First-principles data

| Crystal | Symmetry | Functional | Remark | Result |
|---|---|---|---|---|
| Co3Al2Si | P4/mmm | HSE12 | - | calculated energy gap 0.00 eV |
| Li3SbSe2S2 | Fmm2 | vdW-DF3-opt2 | doubtful | direction-averaged hole mass mh (harmonic mean) 0.669 m₀ |
| SrAg2GaGe | I4mm | SevenNet-0 (machine-learned potential) | - | K0 54 GPa |
| YPdAu4 | F-43m | DFT-PBEsol | - | ρ(300 K) 40.9 μΩ cm |